SnH3(SH)⁻(g) → SnH2(SH)(g) + H⁻(g) by ωB97M-V//ωB97X-D3(BJ) (remark: not checked against measurements) => ΔE_diss(0 K) 2.62 eV
single gas-phase pair of neutral Ge and Y atoms, lowest electronic state found, interaction energy divided by the bare nuclear Coulomb repulsion by scalar-relativistic r2SCAN (remark: not checked against measurements) => screening function φ(2.2 Å) -0.000182
underdense amorphous InGaZnO4 of density 5.24 g/cm³, Ga atom (bonded to 4 O; 3.61 Å from the defect) at interstitial H (charge -1; as H on metal; nearest metals In at 1.7 Å, Ga at 2.7 Å, Zn at 3.0 Å, Zn at 3.3 Å and Ga at 3.5 Å) by HSE06 on r2SCAN geometries (remark: such values missed their lab check; a learned potential made the glass; usually not the lowest form at this charge) => C_Q (e²qQ/h) of ⁷¹Ga -10.3 MHz
amorphous indium gallium zinc oxide with an atomic ratio of In:Ga:Zn = 3:1:1, H atom (of a hydroxyl; nearest O at 0.990 and 1.78 Å; its O has In at 2.14 Å (which has 4 O), In at 2.25 Å (6 O), In at 2.40 Å (6 O)) at interstitial H (charge +1; as a hydroxyl; nearest metals In at 2.6 Å, In at 2.7 Å, In at 2.8 Å, Ga at 2.8 Å and In at 3.0 Å) by HSE06 on r2SCAN geometries (remark: such values missed their lab check, which had only other elements; a learned potential made the glass) => C_Q (e²qQ/h) of ²H 0.220 MHz, EFG asymmetry parameter η 0.05
unimolecular decomposition of isolated B(SiH3)⁺ to SiH3 and B⁺ by ωB97M-V//ωB97X-D3(BJ) (remark: not checked against measurements) => ΔE_diss(0 K) 2.60 eV
wurtzite CdSe (space group P63mc), interstitial Si, with the pure elements as reservoirs by DFT-HSE06 (remark: a lower state may be missing; the guest may have taken a host atom's site; not checked against measurements) => ΔEf(q = +4) with the Fermi energy at the VBM -0.28 eV
wurtzite AlN with Mg on 8.33% of the cation sites and Ge on 8.33% of the cation sites, stress-free, one quasi-random Al40Mg4Ge4N48 cell, single domain by DFT-HSE06 (remark: not checked against measurements) => second-order elastic constant C11 384 GPa, second-order elastic constant C12 135 GPa, second-order elastic constant C13 105 GPa, second-order elastic constant C33 357 GPa, second-order elastic constant C44 115 GPa
polar orthorhombic (Pca21) Hf0.5Zr0.5O2 with La on 6.25% of the cation sites and compensating vacancies on 1.56% of the O sites, (111)-oriented film at -1% biaxial strain, single Hf15Zr15La2O63 special quasirandom structure, lowest unconstrained polarization-switching path found for 32 formula units by r2SCAN+rVV10 (remark: not checked against measurements) => energy barrier for polarization reversal 35.6 meV per formula unit
a single Ru adatom on two layers of pseudomorphic Co on Cu(111) by DFT-PBEsol (remark: the same calculation in r2SCAN+rVV10 missed its lab check on metal adatoms; the added element's arrangement is assumed) => adatom adsorption energy E_ads (gas-phase atom as zero, negative if bound) -5.545 eV
gas-phase ligand exchange TiCpCl3 + Si2H6 → TiHCpCl2 + SiH3SiH2Cl by transition-state theory with Eckart tunneling on r2SCAN-D4//ωB97X-D3(BJ) (remark: not checked against measurements) => log10 of the high-pressure-limit rate constant (cm³ molecule⁻¹ s⁻¹) at 100 °C -30.8, log10 of the high-pressure-limit rate constant (cm³ molecule⁻¹ s⁻¹) at 200 °C -27.6, log10 of the high-pressure-limit rate constant (cm³ molecule⁻¹ s⁻¹) at 300 °C -25.6, log10 of the high-pressure-limit rate constant (cm³ molecule⁻¹ s⁻¹) at 400 °C -24.1
an O vacancy with added 2 F near the interface of amorphous HfO2 on amorphous InGaZnO4, 0.8 Å into the amorphous InGaZnO4 from interface 1 by DFT-r2SCAN (remark: one site in one model; shallow levels aren't counted; includes a wider rearrangement of the stack) => stable charge q between the valence and conduction band edges of a-InGaZnO4 0.00 e
interstitial-type H defect near the boundary of non-crystalline HfO2 on non-crystalline Al2O3, depth of 1.9 Å in amorphous Al2O3 from interface 2, 1 O neighbor(s) in charge state +1, 2 Hf neighbor(s) in charge state -1 by TASK (remark: one site in one model; its depth differs with its charge; the same calculation in HSE06 missed its lab check) => (+1/-1) charge transition level above the a-HfO2 VBM 2.90 eV
the reaction Cu(P(CH3)3)(acac)* → Cu(acac)* + P(CH3)3* on Al-terminated θ-CuAl2(001), acac: acetylacetonate by rev-vdW-DF2 (remark: this method puts whole depositions too far uphill; a bond is so stretched that an adsorbate may be little more than its pieces; the surface itself rearranges) => ΔE of reaction with adsorbates at infinite separation 0.07 eV
gas-phase dissociation WO2Me → W(O)Me + O by ωB97M-V//ωB97X-D3(BJ) (remark: not checked against measurements) => 0 K bond dissociation energy 7.31 eV
gas-phase dissociative ionization e⁻ + InHEt → InEt⁺ + H + 2 e⁻ by r2SCAN-D4//ωB97X-D3(BJ) (remark: not checked against measurements) => thermochemical onset at 0 K 8.35 eV
aqueous cleavage of the Si-N bond of Si(OH)2-NH in the ring Si(OH)2NH(SiH2NH) (a cluster model of silicon nitride) by F⁻, associative attack at 1 molar etchant, with 3 more water molecules included explicitly by DLPNO-CCSD(T)/CBS//B3LYP-D4 plus ωB97M-V/SMD solvation (remark: this method missed its lab check; ωB97M-V's Si-N barriers are far below those from measured etch rates) => overall free-energy barrier ΔG‡ (25 °C, largest climb from the reactants or any earlier minimum) 38.8 kJ/mol, per-bond log10 TST rate (rate in s⁻¹) for 1 M etchant at T = 25 °C 6.0
fluorinated alpha-Al2O3(0001), 15.3 F/nm², ligand transfer F* + BCl3 → Cl* + BFCl2, which hands Cl to a top Al atom (originally bonded to 3 O and 3 F; already with 1 Cl in place of as many F), 1.37 nm² surface cell by RPBE//r2SCAN+rVV10 (remark: r2SCAN+rVV10 missed its lab check on barriers; a surface atom is also pulled from its site) => activation barrier relative to the adsorbed state 1.89 eV, transition-state energy vs. reactants at infinite separation 2.09 eV, reverse barrier from the adsorbed products 0.14 eV
single gas-phase pair of neutral Ga and Ba atoms, lowest-energy electronic solution found by scalar-relativistic r2SCAN => highest occupied molecular orbital energy at a separation of 1.3 Å -3.12 eV, highest occupied molecular orbital energy at a separation of 1.4 Å -3.08 eV, highest occupied molecular orbital energy at a separation of 1.5 Å -3.01 eV, highest occupied molecular orbital energy at a separation of 1.6 Å -2.92 eV, highest occupied molecular orbital energy at a separation of 1.8 Å -2.69 eV, highest occupied molecular orbital energy at a separation of 2 Å -2.46 eV
PtCd (space group P4/mmm) by RPBE (remark: not checked against measurements) => G/A (ballistic) across (001) 0.736 ×10¹⁵ S/m², G/A (ballistic) across (100) 0.626 ×10¹⁵ S/m², G/A (ballistic) across (110) 0.568 ×10¹⁵ S/m², G/A (ballistic) across (101) 0.638 ×10¹⁵ S/m², G/A (ballistic) across (111) 0.611 ×10¹⁵ S/m², average Sharvin conductance per unit area over all plane orientations 0.634 ×10¹⁵ S/m²
TiN (space group Fm-3m), suspended (110)-oriented film, 0.75 nm in thickness,, 5 monolayers, 300 K, transport along [001] by PBEsol on rescaled r2SCAN geometries (remark: not checked against measurements) => ballistic-limit G/W 8.05 G₀/nm, ballistic Landauer conductance per cross-sectional area G/A 0.838 ×10¹⁵ S/m², (G_bal/A)/(G_bal/A)_bulk 0.740, relative conductivity σ/σ_bulk (constant-τ approximation, same τ for both) 0.476
diamond cubic Si, substitutional Pt dopant complexed with a substitutional As dopant, charge -1, spin 1, about C3v symmetry, nucleus: As with 3 Si at 2.37 Å and 1 Pt at 2.42 Å, part of the defect, 2.42 Å from the atom with the most spin by r2SCAN on HSE06 geometries (remark: the ground state is unsure; sensitive to the k-mesh) => quadrupole coupling constant e²qQ/h of ⁷⁵As -111 MHz, Voronoi atomic spin population ρ 0.023 electrons
the gas-phase ion-pair formation e⁻ + ZrMe(OMe) → ZrMe⁺ + OCH3⁻ + e⁻ by CCSD(T)//ωB97X-D3(BJ) (remark: not checked against measurements; a ground state's spin is unsure) => thermochemical onset at 0 K 9.72 eV
the gas-phase dissociative ionization e⁻ + CClBrI2 → CClI2 + Br⁺ + 2 e⁻ by ωB97M-V//ωB97X-D3(BJ) => thermochemical onset at 0 K 13.87 eV
gaseous SiCl2(NMe2), name: dichloro(dimethylamido)silicon by CCSD(T)//ωB97X-D3(BJ) (remark: not checked against measurements) => VIE 7.66 eV, adiabatic ionisation potential (AIP) 6.60 eV, vertical first electron affinity 1.16 eV, electron affinity (adiabatic) 2.30 eV, anion vertical detachment energy 3.30 eV